DFT results

1. titanium tin oxide Ti3SnO8 (C222): BEEF-vdW energy of mixing from TiO2 and SnO2 in the I41/amd structure 18.63 meV/atom
2. titanium tin oxide TiSnO4 (I-4m2): LDA energy of mixing from TiO2 and SnO2 in the I41/amd structure 41.72 meV/atom